{"compound": "a-HfO2 with an OH site density of 6.7 sites/nm²", "system": "reaction [C6H6N]* + MoO2Cl2 → Cl* + [C6H6N]MoO2Cl at a full inhibitor layer of aniline (bound by aniline + OH* → C6H6N* + H2O; 4.2 per nm²), 1.19 nm² supercell", "method": "r2SCAN+rVV10", "remark": "an unconfirmed saddle; one patch of a glass that a learned potential made", "net Bader charge of the reacting Hf atom at the TS [e]": 2.69, "net Bader charge of the reacting N atom at the TS [e]": -1.22, "net Bader charge of the reacting Mo atom at the TS [e]": 2.49, "net Bader charge of the reacting Cl atom at the TS [e]": -0.60}
{"compound": "a-Si3N4 slab terminated by NH2 (4.3 nm⁻²) and NH (4.3 nm⁻²)", "system": "reaction N-H* + Hf(NMe2)4 → N-Hf(NMe2)3* + HNMe2 (Hf(NMe2)4 = tetrakis(dimethylamido)hafnium) at a full inhibitor layer of hexafluoroacetylacetone (enol) (bound by Hhfac + NH2* → C5HO2F6* + NH3; 1.7 per nm²), 1.16 nm² supercell", "method": "r2SCAN+rVV10", "remark": "one patch of a glass that a learned potential made; the slab has a lower form", "net Bader charge of the reacting Hf atom at the TS [e]": 2.44}
{"compound": "bare Ru(0001)", "system": "reaction HfCl4 → HfCl3* + Cl* at a full inhibitor layer of thiophene (bound by thiophene → C4H4S*; 2.5 per nm²), less one molecule per cell,, 1.57 nm² cell", "method": "r2SCAN+rVV10", "remark": "an unconfirmed saddle", "net Bader charge of the reacting Hf atom at the TS [e]": 2.11, "net Bader charge of the reacting Cl atom at the TS [e]": -0.53}
{"compound": "clean Cu(111) surface", "system": "reaction Hf(NMe2)4 → Hf(NMe2)3* + NMe2* (Hf(NMe2)4 = tetrakis(dimethylamido)hafnium) at a full inhibitor layer of 3-hexyne (bound by hexyne → C6H9* + ½ H2; 2.7 per nm²), less one molecule per cell,, 1.48 nm² supercell", "method": "r2SCAN+rVV10", "remark": "an unconfirmed saddle; the inhibitors move aside, over an unknown barrier", "net Bader charge of the reacting Hf atom at the TS [e]": 2.26, "net Bader charge of the reacting N atom at the TS [e]": -1.14}
{"compound": "silanol-terminated SiO2(101) in the α-cristobalite structure, α_OH = 4.9 OH/nm² (single silanols only)", "system": "reaction O-HfCl3* + HCOOH → O-HfCl2(O2CH)* + HCl (co-reactant's ligand exchange; following O-H* + HfCl4 → O-HfCl3* + HCl; the grafted Hf is bonded to one O and one OH of the surface), 1.63 nm² surface cell", "method": "r2SCAN+rVV10", "remark": "the saddle may be that of another motion", "net Bader charge of the reacting Hf atom at the saddle point [e]": 2.62, "net Bader charge of the reacting Cl atom at the saddle point [e]": -0.53, "net Bader charge of the reacting H atom at the saddle point [e]": 0.47}
{"compound": "clean W(110) surface", "system": "reaction HfCp(OMe)3 → Hf(C5H5)(OMe)2* + OMe* (HfCp(OMe)3 = (cyclopentadienyl)trimethoxohafnium), 1.13 nm² supercell", "method": "r2SCAN+rVV10", "net Bader charge of the reacting Hf atom at the TS [e]": 2.01, "net Bader charge of the reacting O atom at the TS [e]": -1.18}